First-principles data

The reaction Ga(CO)* + 3 F* → Ga vacancy + GaF3(CO)(g) at a top Ga atom (originally bonded to 5 F) on fivefold site of GaF<sub>3</sub>(01-12) (lateral cell area of 2.01 nm²) was studied in HSE06-D3(BJ)//r2SCAN+rVV10 (remark: not checked against measurements), where its desorption energy of the etching product equals 4.53 eV. Within RPBE//r2SCAN+rVV10, the reaction Zn* + 2 F* → Zn vacancy + ZnF2(g) at a top Zn atom (originally bonded to 5 F) on ZnF<sub>2</sub>(101) surface (lateral cell area of 1.32 nm²) (remark: not checked against measurements) is found to have a desorption energy of the etching product of 2.06 eV. Within rev-vdW-DF2//r2SCAN+rVV10, the reaction In(OiPr)2* + F* → In vacancy + InF(OiPr)2(g) at a top In atom (originally bonded to 6 F) on InF3(01-12) (1.17 nm² cell) (remark: not checked against measurements; a state may be metastable) is found to have a desorption energy of the etching product of 4.50 eV. The reaction Li(tfac)* → Li vacancy + Li(tfac)(g) (tfac = trifluoroacetylacetonate) at a top Li atom (originally bonded to 5 F) on LiF(100) surface (lateral cell area of 1.18 nm²) was studied in r2SCAN+rVV10 (remark: not checked against measurements), where its desorption energy of the etching product equals 2.43 eV. The reaction Hf(py)2* + 4 F* → Hf vacancy + HfF4(py)2(g) (py = pyridine) at a top Hf atom (originally bonded to 6 F) on HfOF<sub>2</sub> in the amorphous phase (lateral cell area of 1.39 nm²) was studied in ωB97M-V//r2SCAN+rVV10 (remark: not checked against measurements; a state may be metastable; one site of one small amorphous model), where its desorption energy of the etching product equals 4.04 eV. Within HSE06-D3(BJ)//r2SCAN+rVV10, the reaction Pd(hfac)2* → Pd vacancy + Pd(hfac)2(g) at a top Pd atom (originally bonded to 4 Cl) on α-PdCl<sub>2</sub> (110) (lateral cell area of 1.55 nm²) (remark: not checked against measurements; a state may be metastable) is found to have a desorption energy of the etching product of 1.96 eV. Within r2SCAN+rVV10, the reaction ZrH* + 3 F* → Zr vacancy + ZrHF3(g) at a top Zr atom (originally bonded to 6 F) on ZrF<sub>4</sub> in the amorphous phase (lateral cell area of 1.39 nm²) (remark: not checked against measurements; one site of one small amorphous model) is found to have a desorption energy of the etching product of 3.15 eV. The reaction Al(dmae)3* → Al vacancy + Al(dmae)3(g) (dmae = 2-dimethylaminoethoxide) at a top Al atom (originally bonded to 3 O and 3 F) on F-terminated α-Al<sub>2</sub>O<sub>3</sub>(0001) (15.3 F/nm²) (lateral cell area of 1.37 nm²) was studied in RPBE//r2SCAN+rVV10 (remark: not checked against measurements; a state may be metastable; crowded by its periodic images), where its desorption energy of the etching product equals -0.93 eV. Within ωB97M-V//r2SCAN+rVV10, the reaction Mg(acnac)2* → Mg vacancy + Mg(acnac)2(g) (acnac = 4-iminopent-2-en-2-olate) at a top Mg atom (originally bonded to 5 F) on MgF<sub>2</sub>(110) surface (lateral cell area of 1.58 nm²) (remark: not checked against measurements; a state may be metastable) is found to have a desorption energy of the etching product of 4.17 eV. The reaction Hf(PEt3)* + 4 F* → Hf vacancy + HfF4(PEt3)(g) at a top Hf atom (originally bonded to 6 F; already out on the surface, 6.3 Å from its lattice site) on m-HfO<sub>2</sub>(-111) fluorinated to 18.3 F per nm² (reconstructed surface, 1.31 nm² cell) was studied in ωB97M-V//r2SCAN+rVV10 (remark: not checked against measurements; the surface has many rebuilt forms, and lower ones may exist; the surface is metastable, as it has a lower form), where its desorption energy of the etching product equals 3.67 eV. The reaction Zr(NMe2)2* + 2 F* → Zr vacancy + ZrF2(NMe2)2(g) at a top Zr atom (originally bonded to 6 F) on β-ZrF<sub>4</sub> (-111) facet (lateral cell area of 1.80 nm²) was studied in rev-vdW-DF2//r2SCAN+rVV10 (remark: not checked against measurements; a state may be metastable), where its desorption energy of the etching product equals 2.24 eV. The reaction Cd(py)* + 2 F* → Cd vacancy + CdF2(py)(g) (py = pyridine) at a top Cd atom (originally bonded to 7 F) on CdF2(111) (1.50 nm² cell) was studied in r2SCAN+rVV10 (remark: not checked against measurements), where its desorption energy of the etching product equals 4.85 eV. Within ωB97M-V//r2SCAN+rVV10, the reaction Cu(OCH3)* → Cu vacancy + Cu(OCH3)(g) at a top Cu atom (originally bonded to 3 Cl) on CuCl(110) surface (lateral cell area of 1.60 nm²) (remark: not checked against measurements; the whole slab distorted, so it may not be the real surface) is found to have a desorption energy of the etching product of 3.16 eV. Within rev-vdW-DF2//r2SCAN+rVV10, the reaction Sc(PMe3)2* + 3 F* → Sc vacancy + ScF3(PMe3)2(g) at a top Sc atom (originally bonded to 6 F) on ScF<sub>3</sub>(100) (6-fold coordinated site) (lateral cell area of 1.62 nm²) (remark: not checked against measurements; a state may be metastable; includes a rearrangement of the surface; the vacancy's form may be peculiar to r2SCAN+rVV10) is found to have a desorption energy of the etching product of 3.23 eV. Within RPBE//r2SCAN+rVV10, the reaction Co(CO)2* + 2 Cl* → CoCl2(CO)2(g) at the added Co atom (originally bonded to 4 Cl) on CoCl<sub>2</sub>(10-14) carrying one additional CoCl<sub>2</sub> formula unit (lateral cell area of 1.49 nm²) (remark: not checked against measurements; another spin state is close in energy; its electronic state is in doubt) is found to have a desorption energy of the etching product of 0.18 eV. The reaction La(OCH3)* + 2 Cl* → La vacancy + LaCl2(OCH3)(g) at a top La atom (originally bonded to 8 Cl) on LaCl3(10-10) (1.96 nm² cell) was studied in RPBE//r2SCAN+rVV10 (remark: not checked against measurements), where its desorption energy of the etching product equals 2.00 eV.